We ran r2SCAN on Au2Pd5Ni (Pbam) and found that its net moment is 0.2 μB per atom.
When Cu2Fe3Nb(PO4)6 (P1) is calculated with r2SCAN+U, the net moment is 0.1 μB per atom.
We ran r2SCAN on AlRhNiZr (F-43m) and found that its net moment is 0.0 μB per atom.
When V5W5Cr2 (C2/m) is calculated with r2SCAN, the net moment is 0.0 μB per atom.